Simulation summary

| Formula | Space group | System | Method | Remark | Result |
|---|---|---|---|---|---|
| reduced-density amorphous InGaZnO4 (ρ = 5.24 g cm⁻³) | - | O atom (bonded to 2 In and 1 Zn; 2.62 Å from the defect) at interstitial H (charge -1; as a hydroxyl; nearest metals Zn at 2.5 Å, Zn at 2.6 Å, In at 2.8 Å, Ga at 2.9 Å and Zn at 3.1 Å) | HSE06 on r2SCAN geometries | such values missed their lab check; a learned potential made the glass; the structure isn't a minimum in HSE06; metals trap two of the electrons, and in HSE06 such forms are almost never as stable as charge +1 | ¹⁷O QCC (C_Q) 4.99 MHz |
| the gas-phase protolysis Al(CH3CH(CH3)O)(CH3)(OH) + H2O → Al(CH3CH(CH3)O)(OH)2 + CH4 | - | - | CCSD(T)//ωB97X-D3(BJ) | the same calculation in ωB97M-V missed its lab check on activation energies | ΔH‡ (298 K, singlet path, vs. separated reactants) 0.9 kJ/mol |
| the reaction Mo(PhMe)2* → Mo(PhMe)* + PhMe* on Mo(110) precovered with 9.1 NH per nm² | - | 1.75 nm² cell | harmonic transition-state theory on r2SCAN+rVV10//rev-vdW-DF2 | the same calculation in rev-vdW-DF2 missed its lab check on clean surfaces' barriers; the layer has a lower arrangement that the search missed; the path may rise further; only an estimate, as no saddle converged; may be too fast, as any rise to the separated fragments isn't counted | log₁₀ of the forward rate constant k_f (s⁻¹) at 200 °C 5.7; log₁₀ of the forward rate constant k_f (s⁻¹) at 300 °C 6.9; log₁₀ of the forward rate constant k_f (s⁻¹) at 400 °C 7.7 |
| non-crystalline In-Ga oxide of metal composition In:Ga = 2:1 | - | O atom (neighbours Ga at 1.99 Å (which has 6 O), In at 2.22 Å (4 O), In at 2.23 Å (6 O), In at 2.36 Å (4 O); 2.64 Å from the defect) at interstitial H (charge -1; as H on metal; nearest metals In at 1.8 Å, In at 2.0 Å, Ga at 2.4 Å, Ga at 3.3 Å and Ga at 3.6 Å) | LAK on r2SCAN geometries | such values missed their lab check; a learned potential made the glass; usually not the lowest form at this charge; the sign means little, as η is near 1 | ¹⁷O QCC (C_Q) -2.64 MHz; quadrupolar asymmetry 0.89 |
| hydroxylated m-HfO2(-111) (2.3 terminal OH and 2.3 μ-OH per nm²) | - | band of the Hf-Cl stretch of Cl bonded to Hf (mixed with the skeletal bend at Hf bonded to two Cl and three O; 2 modes per cell) at the reacting site before the step (O)2HfCl2* + H2O → (O)2HfCl(OH)* + HCl (earlier: HfCl4 binds at O-H and loses Cl as HCl, then the grafted group loses Cl as HCl to another O-H), in-plane cell area of 1.3 nm² | PBEsol | not checked against measurements; less sure, as it couples to atoms that were held; rough, from few k-points | sum of the two in-plane components of the infrared intensity per cell 140 km/mol |
| Ta3N5 | Cmcm | interstitial Fe | r2SCAN | - | d_min(Fe–N), q = +4 1.87 Å; d_min(Fe–N), q = +3 2.16 Å; d_min(Fe–N), q = +2 2.22 Å; d_min(Fe–N), q = +1 2.23 Å; d_min(Fe–N), q = 0 2.02 Å |
| non-crystalline In-Zn oxide of metal composition In:Zn = 1:2 | - | O atom (bonded to 4 In at 2.18 to 2.25 Å), pristine, quenched model 5 | r2SCAN | such values missed their lab check; a learned potential made the glass | ¹⁷O QCC (C_Q) 1.88 MHz; quadrupolar asymmetry 0.36 |
| Ta at the (210)[001] Σ5 STGB of bcc W | - | taking the place of tungsten atoms, 1.11 solute atoms per square nanometre | LAK + Landauer transport | the same calculation in r2SCAN missed its lab check on pure metals' clean boundaries; may not be converged | excess specific resistance relative to the clean boundary 0 fΩ m²; resistance-area product 1.59 fΩ m²; electron reflection coefficient R (mean) 54.4 %; Landauer conductance per unit cross-sectional area 0.3408 ×10¹⁵ S/m² |
| gaseous TiCl2(OtBu) | - | name: (tert-butoxo)dichlorotitanium | binary-encounter-Bethe (BEB) theory on Hartree-Fock orbitals with an ωB97M-V threshold | not checked against measurements | electron-impact ionization rate constant (Maxwellian EEDF, T_e = 2 eV) 3e-16 m³/s; electron-impact ionization rate constant (Maxwellian EEDF, T_e = 3 eV) 2.9e-15 m³/s; electron-impact ionization rate constant (Maxwellian EEDF, T_e = 5 eV) 2.2e-14 m³/s |
| clean β-Ga2O3(010) surface | - | C atom (in C4H10Al; bonded to 3 H and C; 2.2 Å above the adsorbate-free surface's top heavy atom) of reacted AlEt3 (split into C4H10Al (on Ga and O) and C2H5 (on Ga)), surface coverage 0.73 nm⁻² | r2SCAN+rVV10 | the surface is metastable, as it has a lower form; other products may be lower | d(C–H) 1.09 Å; C-C bond distance 1.54 Å |
| hafnon (HfSiO4) | - | defect pair of P at the Si position and B at the Si position, charge +1, spin 1/2, about Cs symmetry, nucleus: P with 4 O at 1.54 Å, part of the defect, 5.03 Å from the atom with the most spin | r2SCAN on HSE06 geometries | - | ∫(ρ↑ − ρ↓) dV over the atom's Voronoi cell 0.000 electrons |
| lone Cl adatom on an octahedrally coordinated (1T) HfS2 monolayer | - | - | rev-vdW-DF2 | the same calculation in r2SCAN+rVV10 missed its lab check on barriers | E_a for hopping along the fast-diffusion direction 0.324 eV |
| zinc-blende ZnS | #216 | defect pair of a Zn vacancy and a Zn vacancy, charge -2, atom: S with 3 Zn at 2.25 to 2.28 Å, 2.2 Å from the defect | r2SCAN | - | net Bader charge on S in the ground state -0.90 e; change in S Bader charge relative to the perfect crystal 0.04 e |
| reaction Al(CH3)3* → Al(CH3)2* + CH3* on Al-terminated RuAl(100) precovered with 2.5 Me-amd per nm² | - | 1.61 nm² cell, Me-amd: N,N'-dimethylacetamidinate | r2SCAN+rVV10//rev-vdW-DF2 | the same calculation in rev-vdW-DF2 missed its lab check on clean surfaces' barriers; the layer rearranges into a higher form than its reference, and a lower one may exist; any barrier to entering the layer is left out | apparent activation barrier, referenced to the gas-phase reactant -0.16 eV |
| W_Zn-H complex near the a-HfO2/a-InGaZn4O7 interface | - | 0.3 angstroms inside the HfO2 (amorphous) from interface 1 | r2SCAN | one site in one model; the passivant doesn't stay bonded at the defect; this method missed its lab check | O-H bond distance, charge state +5 0.975 Å; harmonic O-H stretch wavenumber, charge state +5 3575 1/cm; anharmonic O-H stretch vibration wavenumber, q = +5 3369 1/cm; harmonic O-D stretching-mode wavenumber in the +5 charge state 2602 1/cm; anharmonic O-deuterium stretching vibrational frequency in the +5 charge state 2493 1/cm |
| water-induced Hf–O bond scission in aqueous Hf(OH)3-OHf(OH)3 (a molecular model of HfO2) | - | neat H₂O, hydrolytic route, 4 added explicit H₂O | r2SCAN-D4/SMD//B3LYP-D4 | this method missed its lab check; includes the metal's uptake of water; the metal may hold too few waters; forms with a further bridge, which can be much lower, were left out | Gibbs energy change ΔG for forming the prereaction complex from the separated reactants at 25 °C -113.8 kJ/mol; G(TS) − ΣG(isolated reactants) for Hf–O bond cleavage at 25 °C -59.7 kJ/mol; G_rel of the product complex (25 °C, reference: infinitely separated reactants) -88.9 kJ/mol |
| gas-phase protolysis TaH2Cp2Cl + HCl → TaHCp2Cl2 + H2 | - | - | ωB97M-V//ωB97X-D3(BJ) | this method missed its lab check on activation energies | ΔH‡ (298 K, singlet path, vs. separated reactants) 63.3 kJ/mol |
| wurtzite GaN | P63mc | B on Ga's site next to In on Ga's site, charge 0, atom: N with 1 B at 1.62 Å, 2 Ga at 1.98 to 1.99 Å and 1 In at 2.14 Å, 1.6 Å from the defect | PBEsol ΔSCF on r2SCAN geometries | such values missed their lab check | N 1s core-level shift relative to the perfect crystal 0.05 eV |
| amorphous In-Ga-Zn oxide (In:Ga:Zn = 2:1:1) | - | O atom (bonded to 3 In and 1 Zn; 3.66 Å from the defect) at an O vacancy with one H 2.1 Å away (charge -1; as H on metal; the missing O was bonded to 2 In and 1 Ga; the metals nearest to the vacant site are Ga at 1.5 Å, In at 1.7 Å, In at 2.3 Å, Ga at 3.8 Å and In at 3.9 Å) | LAK on r2SCAN geometries | such values missed their lab check; a learned potential made the glass; metals trap two of the electrons, and in HSE06 such forms are almost never as stable as charge +1; the sign means little, as η is near 1 | ¹⁷O QCC (C_Q) -2.88 MHz |
| amorphous SiO2 terminated with 2.1 OSiMe3 and 2.1 OH per nm² | - | O atom (in C5H8O2; bonded to H and C; donating an H bond to O) of reacted acetylacetone (enol) (turned into C6H11O2 (with CH3 from the slab, on Si)), surface coverage 0.69 nm⁻² | r2SCAN ΔSCF on r2SCAN+rVV10 geometries | not checked against measurements; one small patch, and a learned potential made the glass; the surface is metastable, as it has a lower form; other products may be lower | O 1s BE shift vs. O bound to H and C in Hacac vapor -0.95 eV; initial-state part of the O 1s shift (relative to O bonded to H and C in gaseous Hacac) -0.51 eV; final-state (screening) part of the O 1s shift (relative to O bonded to H and C in gaseous Hacac) -0.44 eV |
| β-Si3N4 | - | defect pair of H at an interstitial site and a Si vacancy, total magnetic moment 1 μB for q = -2 and 0 μB for q = -3 | DD-r2SCAN | one charge is never the lowest (negative U); such barriers missed their lab check, and real ones can be far lower | electron capture barrier E_b (classical, CCD, initial charge state q = -2) 2.37 eV; non-radiative hole-capture barrier by Marcus theory, starting from charge state -3 1.12 eV |
| gaseous Ti(OMe)4(AsH3) | - | name: (arsine)tetramethoxotitanium | ωB97X-D3(BJ) | - | largest ∠O–Ti–O 112 degrees |
| amorphous In-Ga-Zn-O (In:Ga:Zn = 3:1:1) | - | O atom (bonded to 2 In and 1 Ga; 3.01 Å from the defect) at an O vacancy (charge 0; the missing O was bonded to 4 In; nearest metals In at 1.8 Å, In at 1.9 Å, In at 2.3 Å, In at 2.8 Å and Zn at 3.8 Å) | r2SCAN | not checked against measurements; a learned potential made the glass; the structure isn't a minimum in HSE06; includes a lasting rearrangement of the glass; with the core hole its sign may differ | O 1s XPS binding energy shift (initial-state approximation) referenced to the mean of all O sites in the defect-free film -0.28 eV; initial-state oxygen 1s core-electron binding energy minus that of the same atom without the defect -0.04 eV |
| wurtzite BeO | P63mc | interstitial H, net spin 0 μB at charge +1 and 1 μB at charge 0, in a metastable form at charge +1 | DD-r2SCAN | one charge is never the lowest (negative U) | configuration-coordinate difference ΔQ between the q = +1 and q = 0 equilibrium geometries 1.63 amu^½ Å; maximum displacement of any atom between the q = +1 and q = 0 geometries 0.87 Å |
| rutile GeO2 | P42/mnm | Mn on Ge's site | r2SCAN with HSE06 band edges | a further charge may be stable; this method missed its lab check | maximum stable charge state, q_max 0.00 e; q_min (lowest stable charge state) -1 e |
| non-crystalline In-Zn oxide of metal composition In:Zn = 5:1 | - | O atom (bonded to 1 In and 2 Zn at 1.87 to 2.03 Å), pristine, quenched model 6 | r2SCAN | such values missed their lab check; a learned potential made the glass | ¹⁷O QCC (C_Q) 4.11 MHz; quadrupolar asymmetry 0.09 |
| amorphous In-Ga oxide (In:Ga = 1:2) | - | O atom (bonded to 1 In and 3 Ga; 3.84 Å from the defect) at an O vacancy holding one H (charge +1; as H on metal; the missing O was bonded to 3 In and 1 Ga; nearest metals Ga at 1.9 Å, In at 2.1 Å, In at 2.3 Å, In at 2.7 Å and In at 3.6 Å) | r2SCAN | such values missed their lab check; a learned potential made the glass | ¹⁷O QCC (C_Q) -2.67 MHz; quadrupolar asymmetry 0.20 |
| wurtzite AlN | #186 | defect pair of Sc at the Al position and Ge at the Al position, global-minimum configuration found for each charge state | HSE06 | not checked against measurements | V_rel (q = -1, E_F = VBM) 14.6 Å^3; charge-state -1 relaxation volume, Fermi level pinned to the conduction band edge 7.6 Å^3; linear strain dependence of the formation energy under in-plane biaxial tension on (001), defect charge -1, Fermi level pinned at the valence band edge -339 meV/%; strain derivative of the defect formation energy for uniaxial stress along [100] (tensile strain positive), charge state -1, E_F at the VBM, minimum over defect orientations -134 meV/%; formation energy change per unit tensile strain under [100] uniaxial stress, highest value over orientations, q = -1, E_F at the valence band maximum -114 meV/% |
| Si2N2O | Cmc21 | N on O's site next to O on N's site, charge -1, spin 1/2, about C1 symmetry, nucleus: Si with 1 O at 1.61 Å and 2 N at 1.75 Å, with the most spin | DD-PBE0 on HSE06 geometries | this charge is never the stable one; the isotropic part lacks core polarization | ²⁹Si Fermi contact term -962 MHz; b(²⁹Si) (A∥ = a + 2b) -60.7 MHz |
| baddeleyite (ZrO2) | - | defect pair of Y at the Zr position and F at the O position, charge +1, spin 1/2, on the O site with 3 Zr at a mean 2.09 Å, about C1 symmetry, nucleus: Zr with 7 O at 2.06 to 2.27 Å, 4.3 Å from the atom with the most spin | DD-PBE0 on HSE06 geometries | the isotropic part is numerically unsure by about 3 MHz; the isotropic part lacks core polarization | ⁹¹Zr isotropic hyperfine coupling constant -1.71 MHz |
| the reaction PtF6(g) + 3 SiH4(g) → Pt(s) + 3 SiF2(g) + 6 H2(g) | - | - | CCSD(T) with measured sublimation enthalpies | - | Δ_rH(298 K) -14.79 eV |
| H–Ge(100)(2×1) with one Ge–H bond per dimer atom | - | O atom (in HO3; bonded to 2 O) of reacted O3 (turned into HO3 (with H from the slab, on Ge)), surface coverage 0.78 nm⁻² | PBEsol ΔSCF on r2SCAN+rVV10 geometries | other products may be lower; less sure, as electrons probably drifted into a level that the hole pulls down | O 1s binding energy (referenced to the vacuum level of the adsorbate-free surface, calibrated to one measured line) 538.72 eV |